Ti<sub>2</sub>Pt<sub>2</sub>In (No. 127), (100) facet, 3.7 Å thick film
functional: vdW-DF-C09
remark: doubtful
vacuum work function: 4.1 eV

Hf<sub>3</sub>NbCN<sub>2</sub> (No. 44), (010) facet, 6.8 Å thick film
functional: r2SCAN+SOC
vacuum work function: 3.0 eV